Within r2SCAN+rVV10, a surface Hf atom (bonded to 6 O, and to F of the adsorbate; 1.1 Å below the adsorbate-free surface's top heavy atom) beside intact adsorbed hexafluoroacetylacetone (enol) on clean (-111)-oriented monoclinic HfO2 surface (adsorbate coverage of 0.76 per nm²) (remark: at best metastable, as a reacted form is lower) is found to have a shortest bond length Hf-O of 2.01 Å, a longest bond length Hf-O of 2.27 Å and a bond length Hf-F (to the adsorbate) of 2.71 Å.